Within transition-state theory with Eckart tunneling on ωB97M-V//ωB97X-D3(BJ), the SiCl(CH2)(CH3)2 + H2 abstraction channel of the gas-phase H + SiCl(CH3)3 reaction is found to have a log10 of the ratio of reaction rate to collision rate at 100 °C in the high-pressure limit of -7.0, a log10 of the ratio of reaction rate to collision rate at 200 °C in the high-pressure limit of -6.1, a log10 of the ratio of reaction rate to collision rate at 300 °C in the high-pressure limit of -5.4 and a log10 of the ratio of reaction rate to collision rate at 400 °C in the high-pressure limit of -4.8. The reaction MoO2Cl2 → MoO2Cl* + Cl* at a full inhibitor layer of chlorotrimethylsilane (bound by SiMe3Cl → SiC3H9* + Cl*; 2.0 per nm²), less one molecule per cell, on clean Mo(110) (lateral cell area 1.54 nm², under 10 Pa of gas) was studied in transition-state theory on r²SCAN+rVV10 (remark: not checked against measurements; an upper limit; with estimated vibrations), where its log10 of the reactive sticking probability at 400 °C equals 0.0. Within transition-state theory with Eckart tunneling on ωB97M-V//ωB97X-D3(BJ), the insertion reaction GeH4 + SiCl2 → GeH3SiHCl2 in the gas phase (remark: this method missed its lab check on rates; may be far slower at low pressure) is found to have a log10 of the ratio of reaction rate to collision rate at 100 °C in the high-pressure limit of -16.7, a log10 of the ratio of reaction rate to collision rate at 200 °C in the high-pressure limit of -14.0, a log10 of the ratio of reaction rate to collision rate at 300 °C in the high-pressure limit of -12.1 and a log10 of the ratio of reaction rate to collision rate at 400 °C in the high-pressure limit of -10.8. Within transition-state theory with Eckart tunneling on ωB97M-V//ωB97X-D3(BJ), the gas-phase oxygen transfer Co(CO)3 + N2O → CoO(CO)3 + N2 (remark: this method missed its lab check on rates; spin-contaminated; needs a change of spin, so may be far slower) is found to have a log10 of the reaction probability per collision (100 °C, doublet path, high-pressure limit) of -13.2, a log10 of the reaction probability per collision (200 °C, doublet path, high-pressure limit) of -11.1, a log10 of the reaction probability per collision (300 °C, doublet path, high-pressure limit) of -9.7 and a log10 of the reaction probability per collision (400 °C, doublet path, high-pressure limit) of -8.7. the gas-phase addition MoO2I2 + SiH4 → Mo(SiH3O)(OH)I2 was studied in transition-state theory with Eckart tunneling on ωB97M-V//ωB97X-D3(BJ) (remark: not checked against measurements; needs a change of spin, so may be far slower; may be far slower at low pressure; a path in another spin may be far faster), where its log10 of the per-collision reaction probability for the singlet pathway at 100 °C in the high-pressure limit equals -29.8, its log10 of the per-collision reaction probability for the singlet pathway at 200 °C in the high-pressure limit equals -24.6, its log10 of the per-collision reaction probability for the singlet pathway at 300 °C in the high-pressure limit equals -21.1 and its log10 of the per-collision reaction probability for the singlet pathway at 400 °C in the high-pressure limit equals -18.6. the gas-phase abstraction TiCpCl3 + H → TiCpCl2 + HCl was studied in transition-state theory with Eckart tunneling on ωB97M-V//ωB97X-D3(BJ) (remark: not checked against measurements), where its log10 of the ratio of reaction rate to collision rate at 100 °C in the high-pressure limit equals -6.0, its log10 of the ratio of reaction rate to collision rate at 200 °C in the high-pressure limit equals -5.3, its log10 of the ratio of reaction rate to collision rate at 300 °C in the high-pressure limit equals -4.8 and its log10 of the ratio of reaction rate to collision rate at 400 °C in the high-pressure limit equals -4.5. Within transition-state theory with Eckart tunneling on ωB97M-V//ωB97X-D3(BJ), the gas-phase reaction Ru(chd)(CO)2 + Si(NH2)(OSiH3)3 → RuH(NHSi(OSiH3)3)(chd)(CO)2 (second reactant: a molecular model of an amino group on oxide; surface modeled: silicon oxynitride; chd: 1,3-cyclohexadiene) (remark: not checked against measurements; the pair has a much lower bound form, so the molecule may stay on the site instead) is found to have a log10 of the ratio of reaction rate to collision rate at 100 °C in the high-pressure limit of -15.6, a log10 of the ratio of reaction rate to collision rate at 200 °C in the high-pressure limit of -14.1, a log10 of the ratio of reaction rate to collision rate at 300 °C in the high-pressure limit of -13.1 and a log10 of the ratio of reaction rate to collision rate at 400 °C in the high-pressure limit of -12.4. Within transition-state theory on rev-vdW-DF2//r²SCAN+rVV10, the reaction [C4H9S]* + Zr(NMe2)4 → NMe2* + [C4H9S]Zr(NMe2)3 (Zr(NMe2)4 = tetrakis(dimethylamido)zirconium) at a full inhibitor layer of butanethiol (bound by BuSH → C4H9S* + ½ H2; 5.6 per nm²), less one molecule per cell, on bare TiN(100) (1.78 nm² cell, gas at 10 Pa) (remark: not checked against measurements; a higher saddle may lie on the way; from a constrained structure, not a true saddle; the reference layer relaxed to a lower form; with estimated vibrations) is found to have a log10 of the reactive sticking probability at 250 °C of -40.4. Within transition-state theory with Eckart tunneling on ωB97M-V//ωB97X-D3(BJ), the MoO2I + SiCl3I abstraction channel of the gas-phase MoO2I2 + SiCl3 reaction (remark: not checked against measurements; part of the path wasn't followed, so the barrier may be higher; overstated, as the saddle lies below the reactants) is found to have a log10 of the ratio of reaction rate to collision rate at 100 °C in the high-pressure limit of -5.4, a log10 of the ratio of reaction rate to collision rate at 200 °C in the high-pressure limit of -5.5, a log10 of the ratio of reaction rate to collision rate at 300 °C in the high-pressure limit of -5.6 and a log10 of the ratio of reaction rate to collision rate at 400 °C in the high-pressure limit of -5.6. the homogeneous gas reaction in which B(CH3)3 and SiH2Cl2 swap ligands to yield BCl(CH3)2 and SiH2ClCH3 was studied in transition-state theory with Eckart tunneling on ωB97M-V//ωB97X-D3(BJ) (remark: not checked against measurements), where its log10 of the ratio of reaction rate to collision rate at 100 °C in the high-pressure limit equals -29.8, its log10 of the ratio of reaction rate to collision rate at 200 °C in the high-pressure limit equals -24.7, its log10 of the ratio of reaction rate to collision rate at 300 °C in the high-pressure limit equals -21.4 and its log10 of the ratio of reaction rate to collision rate at 400 °C in the high-pressure limit equals -19.0. The reaction RuO4 → RuO3* + O* at a full inhibitor layer of methanethiol (bound by MeSH → CH3S* + ½ H2; 6.3 per nm²), less one molecule per cell, on clean Ru(0001) (lateral cell area 1.57 nm², under 10 Pa of gas) was studied in transition-state theory on optB88-vdW//r²SCAN+rVV10 (remark: not checked against measurements; from a constrained structure, not a true saddle; the inhibitors move aside, over an unknown barrier; with estimated vibrations), where its log10 of the reactive sticking probability at 250 °C equals 0.0. The reaction C5H7O2* + H2O → Hacac + OH* at a full inhibitor layer of acetylacetone (enol) (bound by Hacac → C5H7O2* + ½ H2; 2.7 per nm²) on bare Cu(111) (1.48 nm² cell, gas at 10 Pa) was studied in transition-state theory on r²SCAN+rVV10 (remark: this method missed its lab check on layers' densities and losses; an upper limit; from a constrained structure, not a true saddle; with estimated vibrations), where its log10 of the reactive sticking probability at 250 °C equals -4.5. Within transition-state theory with Eckart tunneling on ωB97M-V//ωB97X-D3(BJ), the gas-phase ligand exchange SiH2I2 + Zn(C2H5)2 → SiHI2CH2CH3 + ZnH(C2H5) (remark: not checked against measurements) is found to have a log10 of the ratio of reaction rate to collision rate at 100 °C in the high-pressure limit of -22.1, a log10 of the ratio of reaction rate to collision rate at 200 °C in the high-pressure limit of -18.7, a log10 of the ratio of reaction rate to collision rate at 300 °C in the high-pressure limit of -16.5 and a log10 of the ratio of reaction rate to collision rate at 400 °C in the high-pressure limit of -14.9. Within transition-state theory with Eckart tunneling on ωB97M-V//ωB97X-D3(BJ), the gas-phase protolysis Pt(MeCp)(CH3)3 + HCOOH → Pt(HCOO)(MeCp)(CH3)2 + CH4 (remark: this method missed its lab check on rates) is found to have a log10 of the ratio of reaction rate to collision rate at 100 °C in the high-pressure limit of -26.4, a log10 of the ratio of reaction rate to collision rate at 200 °C in the high-pressure limit of -22.2, a log10 of the ratio of reaction rate to collision rate at 300 °C in the high-pressure limit of -19.3 and a log10 of the ratio of reaction rate to collision rate at 400 °C in the high-pressure limit of -17.3. Within transition-state theory on rev-vdW-DF2//r²SCAN+rVV10, the reaction OH* + aniline → NHPh* + H2O on disordered RuO2 layer on Ru(0001), with 3.8 OH per nm² (a model of ruthenium's native oxide) (1.57 nm² cell, gas at 10 Pa) (remark: this method missed its lab check on sticking probabilities; a lower path may exist; its electronic state is in doubt; no saddle was found; one patch of a glass that a learned potential made) is found to have a log10 of the reactive sticking probability at 250 °C of -2.6. Within transition-state theory on HSE06-D3(BJ)//r²SCAN+rVV10, the reaction O-H* + HfCl4 → O-HfCl3* + HCl at a full inhibitor layer of trimethoxy(propyl)silane (bound by Si(nPr)(OMe)3 + H* → SiC5H13O2* + CH4O; 2.3 per nm²), less one molecule per cell, on hydroxylated m-ZrO2(-111), bridging OH coverage 4.5 nm⁻² (lateral cell area 1.33 nm², under 10 Pa of gas) (remark: not checked against measurements; no saddle was found; the products lie above the transition state; with estimated vibrations) is found to have a log10 of the reactive sticking probability at 250 °C of 0.0.